First-principles data

Crystal & Symmetry & Case & Method & Remark & Result \\
\hline
Sn$_3$S & Pmm2, No. 25 & - & HSEsol & doubtful & density of states N(E) averaged over approximately E$_F$ ± 0.2 eV 0.295 states/eV per atom; mean carrier speed at the Fermi energy 9.714 10⁵ m/s \\
Sc4AlInSi4 & P4/m & +6.75% shear strain between [110] and [001] & GGA-PBEsol & - & density of states N(E) averaged over approximately E$_F$ ± 0.2 eV 0.372 states/eV per atom; strain energy per atom 23.65 meV atom⁻¹; shear stress σ$_s$ 6.368 GPa \\
NiPt5Zn4 & P4/mmm & - & LDA & - & density of states N(E) averaged over approximately E$_F$ ± 0.2 eV 0.585 states/eV per atom; spin polarization near E$_F$ -37.88 %; highest spin moment of any atom 0.593 Bohr magnetons \\
K$_2$TaCl$_6$ & Fm-3m, No. 225 & +1% biaxial strain in the (110) plane & LDA & - & density of states N(E) averaged over approximately E$_F$ ± 0.2 eV 0.949 states/eV per atom \\
TaCo$_2$In & P4/mmm, No. 123 & - & r²SCAN & - & density of states N(E) averaged over approximately E$_F$ ± 0.2 eV 0.325 states/eV per atom; mean carrier speed at the Fermi energy 4.547 10⁵ m/s; spin polarization near E$_F$ 65.59 %; highest spin moment of any atom 1.213 Bohr magnetons \\
MoRuCo & P6$_3$/mmc, No. 194 & - & GGA-PBEsol & doubtful: the average over energy may be far from the value at the Fermi level itself, and can even change the other way & density of states N(E) averaged over approximately E$_F$ ± 0.2 eV 0.678 states/eV per atom \\
BaTiS3 & Pm-3m & - & r²SCAN & - & density of states N(E) averaged over approximately E$_F$ ± 0.2 eV 0.172 states/eV per atom; arithmetic mean of the Voigt and Reuss shear moduli 42.72 GPa; E$_{VRH}$ 108.8 GPa; C$_{11}$ 133.9 GPa; C$_{12}$ 53.40 GPa; C$_{44}$ 44.44 GPa \\
CuSbAs2 & I-42d & +3% biaxial strain in the (001) plane & v2-sregTM & - & density of states N(E) averaged over approximately E$_F$ ± 0.2 eV 0.136 states/eV per atom \\